Calculated properties

## Sc₃GaB₅Al₃N₁₂ in P31m
DFT-HSE06 results
remark: doubtful: it includes the strain energy of another functional's geometry
energy of mixing from ScGa2AlN4 and ScB2AlN4 in the P3m1 structure: -5.018 meV/atom